First-principles data

V<sub>5</sub>Mo<sub>2</sub>Al [I4/mmm] / r2SCAN / hyperbolic bandwidth 0.00 eV / average imaginary part of the interband relative permittivity (800–2500 nm) 56
Zn<sub>2</sub>NiTa<sub>2</sub>O<sub>8</sub> [C2/c] / r2SCAN+U / hole effective mass m<sub>h</sub>* at 17° from [001] 2.8 m_0 / effective mass of holes in the b direction 3.0 m_0 / m<sub>h</sub>* (17° from a*) 4.3 m_0
CaEu<sub>4</sub>F<sub>10</sub> [Immm] / r2SCAN / NN Ca–F separation 2.37 angstrom / NN Eu–F separation 2.49 angstrom
Rb<sub>2</sub>K<sub>2</sub>HgSb<sub>2</sub> [R-3m] / HSE06 / calculated bandgap 1.46 eV